In3AlPSb3 [Amm2] by DFT (r2SCAN) -> energy of formation -0.26 eV/atom
CuN2V [R-3m] by DFT (PBEsol) (remark: doubtful: the cell is unstable against strain in DFT) -> elastic constant C11 435.9 GPa, elastic constant C12 147.6 GPa, elastic constant C13 165.8 GPa, elastic constant C33 309.7 GPa, elastic constant C44 -112.2 GPa
BaPt [R-3m] by DFT (r2SCAN) -> energy of formation -0.76 eV/atom
Bi2O4Sr [C2/m] by r²SCAN+D3(BJ)-ATM -> calculated smallest direct gap 3.231 eV
COZr2 [R-3m] by hybrid DFT (HSE06) -> lowest optical phonon at the zone centre (negative if imaginary) 183.9 cm⁻¹
delafossite CuGaO2 [R-3m], at 5 gigapascals by DFT (r2SCAN) -> change in volume -2.792 %
LaO6PtSb [P312], ε_biax = -1.6% in the (0001) plane by r²SCAN+D3(BJ)-ATM -> calculated smallest direct gap 3.030 eV
ScSO [Cmce] by hybrid DFT (HSE06) -> calculated band gap 1.59 eV
C3Ta2W2 [C2/m] by PET-OMat-S (machine-learned potential) -> volume 12.0 Å³/atom
Al3As2Sb [Imm2] by DFT (PBEsol) (remark: without LO-TO splitting) -> top optical phonon 350 cm-1
GeSe4Sn3 [Pm] by rVV10 (remark: without LO-TO splitting) -> top optical phonon 191 cm-1
Al2N4SnZn [I-4] by PET-OMAD-S+D3(BJ) (machine-learned potential) (remark: without LO-TO splitting) -> top optical phonon 719 cm-1
S4SnTe [P2/m] by r²SCAN+rVV10+SOC -> energy of formation -0.27 eV/atom
B20 AlPd by DFT (r2SCAN) -> lattice constant a 4.864 Å, density 7.698 g/cm³, mean distance to the nearest neighbour 2.555 Å, shortest distance from Al to its first shell of neighbours 2.555 Å, longest distance from Al to its first shell of neighbours 2.648 Å; vs experiment: a = 4.867 Å (FeSi type (B20), high-temperature phase); AlPd (rhombohedral, R-3): density = 7.75 g/cm³ (298 K, X-ray density, X-ray diffraction)
Mg2Cd3O5 [Imm2] by MACE-MPA-0 (machine-learned potential) -> energy of formation -1.77 eV/atom
CdNaS2Tl [C2/m] by DFT (r2SCAN) -> calculated smallest direct gap 1.591 eV